First-principles data

rhombohedral niobium gold nitride Nb8Au3N4 (R3m) was studied in r²SCAN, where its ρ equals 10.56 g/cm^3, its energy relative to competing phases equals 118 meV/atom, its energy of cohesion equals 6.12 eV/atom and its density of states at the Fermi level equals 0.42 per eV per atom.

Within rev-vdW-DF2, triclinic Sb2Si15As16S15 (P1) is found to have a ρ of 3.43 g/cm^3 and an energy relative to competing phases of 116 meV/atom.

Within r2SCAN+rVV10, trigonal RbSr2NCl2 (P-3m1) is found to have a ρ of 3.75 g/cm^3, an energy relative to competing phases of 46 meV/atom and an energy of cohesion of 3.90 eV/atom.

Within r²SCAN, tetragonal CsLaIr4Ge2Si2 (P4/mmm) is found to have a ρ of 9.61 g/cm^3, an energy relative to competing phases of 23 meV/atom and a density of states at the Fermi level of 0.37 per eV per atom.

Within r²SCAN, monoclinic Y2MgBe2Si2O10 (P2_1/c) is found to have a ρ of 4.16 g/cm^3, an energy relative to competing phases of -18 meV/atom and an energy of cohesion of 6.61 eV/atom.

cubic thallium iron oxide Tl2Fe2O7 (Fd-3m) was studied in r²SCAN, where its ρ equals 8.81 g/cm^3 and its energy of cohesion equals 4.15 eV/atom.

Within r2SCAN+rVV10, KAuTe (P63/mmc) is found to have a ρ of 6.63 g/cm^3, an energy relative to competing phases of -46 meV/atom, an energy of cohesion of 3.14 eV/atom and a density of states at the Fermi level of 0.02 per eV per atom.

Within r2SCAN+rVV10, tetragonal KY2Bi20Cu12O24Se10 (P4mm) is found to have a ρ of 8.46 g/cm^3, an energy relative to competing phases of 87 meV/atom, an energy of cohesion of 4.04 eV/atom and a density of states at the Fermi level of 0.09 per eV per atom.

NaLiCaI4 (Pnma) was studied in r²SCAN, where its ρ equals 3.65 g/cm^3, its energy relative to competing phases equals 19 meV/atom and its energy of cohesion equals 2.99 eV/atom.

Within r²SCAN, orthorhombic yttrium bismuth oxide YBiO3 (Ibca) (NSP calculation) is found to have a ρ of 7.17 g/cm^3 and an energy of cohesion of 5.50 eV/atom.

Within r²SCAN, tetragonal actinium ruthenium germanide AcRu2Ge2 (P4/nmm) is found to have a ρ of 9.81 g/cm^3, an energy relative to competing phases of 157 meV/atom, an energy of cohesion of 5.32 eV/atom and a density of states at the Fermi level of 0.57 per eV per atom.

Within r²SCAN, Ga2ZrO5 (Cmcm) is found to have a ρ of 5.32 g/cm^3, an energy relative to competing phases of 97 meV/atom and an energy of cohesion of 5.77 eV/atom.

Within r²SCAN, spinel cadmium orthosilicate is found to have a ρ of 6.41 g/cm^3, an energy relative to competing phases of 119 meV/atom and an energy of cohesion of 4.55 eV/atom.

Within r2SCAN+rVV10, orthorhombic TaNi2TeSe (Pnma) is found to have a ρ of 9.08 g/cm^3, an energy relative to competing phases of -7 meV/atom, an energy of cohesion of 5.18 eV/atom and a density of states at the Fermi level of 0.52 per eV per atom.

Within r²SCAN, tetragonal titanium tungsten boride TiW2B4 (P4_2/mmc) is found to have a ρ of 11.42 g/cm^3, an energy relative to competing phases of 15 meV/atom, an energy of cohesion of 7.15 eV/atom and a density of states at the Fermi level of 0.28 per eV per atom.

Within r²SCAN, monoclinic strontium cobalt oxide Sr4Co3O10 (P2_1/c) is found to have a ρ of 5.48 g/cm^3, an energy relative to competing phases of -2 meV/atom and an energy of cohesion of 5.08 eV/atom.

Pd13Be11Ga2 (Cmmm) was studied in PBEsol, where its ρ equals 8.99 g/cm^3 and its density of states at the Fermi level equals 0.39 per eV per atom.

tetragonal mercury indium tin sulfide HgIn2SnS6 (I4_1/amd) was studied in r²SCAN, where its ρ equals 5.11 g/cm^3, its energy relative to competing phases equals 21 meV/atom and its energy of cohesion equals 3.20 eV/atom.

Ta3Mo3N4 (P4mm) was studied in r2SCAN+rVV10, where its ρ equals 12.80 g/cm^3, its energy relative to competing phases equals 56 meV/atom, its energy of cohesion equals 7.15 eV/atom and its density of states at the Fermi level equals 0.30 per eV per atom.

orthorhombic lithium barium aluminum oxide LiBa2AlO4 (Cmc2_1) was studied in r²SCAN, where its ρ equals 4.32 g/cm^3, its energy relative to competing phases equals 124 meV/atom and its energy of cohesion equals 5.36 eV/atom.

Within r²SCAN, orthorhombic zinc beryllium oxide ZnBeO2 (Pna2_1) is found to have a ρ of 4.91 g/cm^3, an energy relative to competing phases of 27 meV/atom and an energy of cohesion of 5.02 eV/atom.

triclinic scandium orthovanadate (P-1) was studied in r2SCAN+rVV10, where its ρ equals 4.14 g/cm^3, its energy relative to competing phases equals 32 meV/atom and its energy of cohesion equals 6.56 eV/atom. In the lab, ScVO4 (I41/amd) shows a density of 3600 kg/m³.

Within r²SCAN, orthorhombic intermetallic YCoAl (Pnma) is found to have a ρ of 5.39 g/cm^3, an energy relative to competing phases of 39 meV/atom, an energy of cohesion of 4.49 eV/atom and a density of states at the Fermi level of 0.42 per eV per atom.

Li2HgSn2F12 (R-3) was studied in r2SCAN+rVV10, where its ρ equals 5.40 g/cm^3, its energy relative to competing phases equals 2 meV/atom and its energy of cohesion equals 3.97 eV/atom.

rhombohedral Sc16SnSi15O56 (R-3m) was studied in r²SCAN, where its ρ equals 4.39 g/cm^3, its energy relative to competing phases equals 81 meV/atom and its energy of cohesion equals 6.69 eV/atom.

α-germanium(II) sulfide was studied in r2SCAN+rVV10, where its ρ equals 4.17 g/cm^3, its energy relative to competing phases equals 39 meV/atom and its energy of cohesion equals 3.83 eV/atom. Experimentally, it has a density of 4.24 g/cm³ (single crystal, 298 K) and a cohesive energy of 715 kJ/mol (heats of formation).

Within r2SCAN+rVV10, triclinic sodium gallium sulfide Na7Ga9S16 (P1) is found to have a ρ of 3.16 g/cm^3, an energy relative to competing phases of 24 meV/atom and an energy of cohesion of 3.70 eV/atom.

Within r2SCAN+rVV10, orthorhombic strontium beryllium arsenide Sr2BeAs2 (Pmmn) is found to have a ρ of 4.40 g/cm^3, an energy relative to competing phases of 30 meV/atom and an energy of cohesion of 3.87 eV/atom.

rhombohedral potassium copper antimonide K3Cu3Sb2 (R-3m) was studied in r²SCAN, where its ρ equals 4.07 g/cm^3, its energy relative to competing phases equals 67 meV/atom and its energy of cohesion equals 2.71 eV/atom.

Within r²SCAN, AlF4 (I41/amd) is found to have a ρ of 3.03 g/cm^3, an energy relative to competing phases of 13 meV/atom and an energy of cohesion of 4.50 eV/atom.

monoclinic Lu2SCl4 (C2/c) was studied in r²SCAN, where its ρ equals 3.73 g/cm^3, its energy relative to competing phases equals 21 meV/atom and its energy of cohesion equals 4.89 eV/atom.

tetragonal intermetallic Mo2NiRu (I4/mmm) was studied in r²SCAN, where its ρ equals 10.63 g/cm^3, its energy relative to competing phases equals 45 meV/atom, its energy of cohesion equals 5.54 eV/atom and its density of states at the Fermi level equals 0.49 per eV per atom.